Computed values

At the DFT (PBEsol) level, ordered Zn0.2Hg0.8S (space group I-4m2, no. 119) shows a formation energy of -0.31 eV/atom. According to DFT (PBEsol), Hf2ZrGeO8 (space group R3m, no. 160) has a formation energy of -2.95 eV/atom. According to r2SCAN meta-GGA, MnSn3Te4 (space group Pm-3m, no. 221) (remark: doubtful: it includes the strain energy of another functional's geometry) has a formation energy of -0.29 eV/atom. At the LAK level, FeNi2 (space group I4/mmm) (remark: doubtful: it includes the strain energy of another functional's geometry) shows a formation energy of -0.05 eV/atom. At the PET-OMat-S (machine-learned potential) level, ordered Mg0.5Cd0.25Hg0.25Te (space group Cm, no. 8) shows a formation energy of -0.59 eV/atom. According to WC, Na2Mn3VO8 (space group R-3m, no. 166) (remark: doubtful: it includes the strain energy of another functional's geometry) has a formation energy of -1.97 eV/atom. At the optB88-vdW level, Sr2In2SnPb (space group P3m1, no. 156) (remark: doubtful: it includes the strain energy of another functional's geometry) shows a formation energy of -0.48 eV/atom. According to DFT (PBE), ZrMoP (space group P-62m, no. 189) (remark: doubtful: it includes the strain energy of another functional's geometry) has a formation energy of -1.01 eV/atom. According to DFT (PBE), ZnCd2SSe2 (space group Imm2, no. 44) has a formation energy of -0.65 eV/atom. According to r2SCAN meta-GGA, Ba2LaCu2VO8 (space group P4/mmm) has a formation energy of -2.51 eV/atom. According to MACE-MPA-0 (machine-learned potential), Hf3ZrC3As (space group Pmmm, no. 47) has a formation energy of -0.80 eV/atom. According to DFT (PBE), Cs2AgScCl6 (space group P4/mmm) has a formation energy of -1.92 eV/atom. According to MS2, As2SeTe2 (space group R3m, no. 160) (remark: doubtful: it includes the strain energy of another functional's geometry) has a formation energy of -0.01 eV/atom. According to DFT-LDA, LaBiAl2O6 (space group R32, no. 155) has a formation energy of -2.97 eV/atom. According to DFT (PBE), BeSc2P2Se (space group P-6m2, no. 187) has a formation energy of -0.91 eV/atom. At the MACE-MPA-0 (machine-learned potential) level, ordered TiGa0.25Al0.75 (space group Pmmm, no. 47) shows a formation energy of -0.43 eV/atom. According to DFT-LDA, calcium disulphide (CaS2) (space group I4/mmm, no. 139) (remark: doubtful: it includes the strain energy of another functional's geometry) has a formation energy of -1.38 eV/atom. According to PET-OMat-S+D3(BJ) (machine-learned potential), La2SSe2 (space group P-6m2) has a formation energy of -1.81 eV/atom. According to DFT (PBEsol), rock-salt SiC (space group Fm-3m) has a formation energy of 0.38 eV/atom. Experimentally, SiC (β, F-43m) has a formation enthalpy of -65 kJ/mol, or -0.337 eV/atom (298.15 K). At the WC level, lithium metatantalate (LiTaO3) (space group Cmcm, no. 63) (remark: doubtful: it includes the strain energy of another functional's geometry) shows a formation energy of -2.65 eV/atom. Measurements on LiTaO3 (hexagonal, R3c) find a formation enthalpy of -1419.2 kJ/mol, or -2.9418 eV/atom (298 K). According to DFT (PBE), ordered Hf0.5Ti0.5S2 (space group P2_1/m, no. 11) has a formation energy of -1.32 eV/atom. At the PW91 level, Y3ScO6 (space group R3, no. 146) (remark: doubtful: it includes the strain energy of another functional's geometry) shows a formation energy of -3.60 eV/atom. According to r²SCAN+rVV10, ordered InAs0.625Sb0.375 (space group Pmm2, no. 25) (Pmm2 chemical order, 54% hetero-pairs) (remark: doubtful: it includes the strain energy of another functional's geometry) has a formation energy of -0.27 eV/atom. At the r2SCAN meta-GGA level, W2MoO9 (space group P-3m1, no. 164) shows a formation energy of -2.19 eV/atom.